Simulation summary

Mg$_2$TaN$_3$ (space group C2/c)
functional: r2SCAN
electronic dielectric permittivity ε$_{el}$ (r2SCAN meta-GGA): 8.00

YInSe2 (space group R-3m)
functional: r2SCAN
electronic dielectric permittivity ε$_{el}$ (r2SCAN meta-GGA): 8.48

Rb$_3$NbTeS$_3$ (space group Pnma)
functional: r2SCAN
electronic dielectric permittivity ε$_{el}$ (r2SCAN meta-GGA): 3.78

Mg$_2$SbN$_3$ (space group C2/m)
functional: r2SCAN
electronic dielectric permittivity ε$_{el}$ (r2SCAN meta-GGA): 5.69

LaWB$_4$ (space group Pbam)
functional: r2SCAN
electronic dielectric permittivity ε$_{el}$ (r2SCAN meta-GGA): 27.46

YCuSeS (space group P3m1)
functional: r2SCAN
electronic dielectric permittivity ε$_{el}$ (r2SCAN meta-GGA): 8.10

δ-tungsten trioxide
functional: r2SCAN
electronic dielectric permittivity ε$_{el}$ (r2SCAN meta-GGA): 5.50
experiment: WO3 (P21/c): electronic permittivity = 5 (300 K)

CaY$_2$Te$_4$ (space group Pnma)
functional: r2SCAN
electronic dielectric permittivity ε$_{el}$ (r2SCAN meta-GGA): 6.47

SrCu$_2$ThS$_4$ (space group P2/m)
functional: r2SCAN
electronic dielectric permittivity ε$_{el}$ (r2SCAN meta-GGA): 6.07

Bi$_2$In$_4$S$_9$ (space group P2$_1$/m)
functional: r2SCAN
electronic dielectric permittivity ε$_{el}$ (r2SCAN meta-GGA): 8.12

actinium sulfide (space group Pnma)
functional: r2SCAN
electronic dielectric permittivity ε$_{el}$ (r2SCAN meta-GGA): 5.94

ordered In$_{0.5}$Al$_{0.5}$BO$_3$ (space group C2)
functional: r2SCAN
electronic dielectric permittivity ε$_{el}$ (r2SCAN meta-GGA): 3.28

CuMgSi$_3$N$_5$ (space group Cc)
functional: r2SCAN
electronic dielectric permittivity ε$_{el}$ (r2SCAN meta-GGA): 4.94

SmAcO2I2 (space group Pmma)
functional: r2SCAN
electronic dielectric permittivity ε$_{el}$ (r2SCAN meta-GGA): 4.15

NaSbSe2 (space group P21/c)
functional: r2SCAN
electronic dielectric permittivity ε$_{el}$ (r2SCAN meta-GGA): 10.54

AcZrO$_2$N (space group Pnma)
functional: r2SCAN
electronic dielectric permittivity ε$_{el}$ (r2SCAN meta-GGA): 6.15